DFT results

Fe2Co3 in #139, neutral cobalt-site vacancy (8-fold site), supercell size: 25 atoms
functional: PBE
mean outward relaxation of the nearest neighbours around the defect: -0.074 Å
max. displacement of host atoms: 0.075 Å

Ta5Si3 in Fmmm, neutral Ta vacancy (11-fold site), 32-atom cell
functional: PBE
mean outward relaxation of the nearest neighbours around the defect: -0.041 Å
max. displacement of host atoms: 0.234 Å

Cd4S2SeTe in #160, neutral cadmium-site vacancy (next to 1 S and 3 Se), supercell size: 32 atoms
functional: PBEsol
mean outward relaxation of the nearest neighbours around the defect: -0.201 Å
max. displacement of host atoms: 0.213 Å

MoVTe4 in #187, neutral molybdenum-site vacancy, supercell size: 24 atoms
functional: rev-vdW-DF2
mean outward relaxation of the nearest neighbours around the defect: -0.066 Å
max. displacement of host atoms: 0.084 Å

SnMgSTe in #160, neutral tellurium-site vacancy, supercell size: 28 atoms
functional: r2SCAN+rVV10
mean outward relaxation of the nearest neighbours around the defect: -0.076 Å
max. displacement of host atoms: 0.391 Å

ordered In0.2Ga0.8Sb in #8, neutral gallium antisite on the antimony site (site 3 of 5), supercell size: 30 atoms
functional: PBE
mean outward relaxation of the nearest neighbours around the defect: -0.164 Å
max. displacement of host atoms: 0.186 Å

GeSi2 in Cm, neutral Si vacancy (site 3 of 8), 36-atom cell
functional: PBEsol
mean outward relaxation of the nearest neighbours around the defect: -0.193 Å
max. displacement of host atoms: 0.279 Å

AgPS3 in #12, neutral sulfur antisite on the silver site, supercell size: 30 atoms
functional: PBEsol
mean outward relaxation of the nearest neighbours around the defect: 0.146 Å
max. displacement of host atoms: 0.560 Å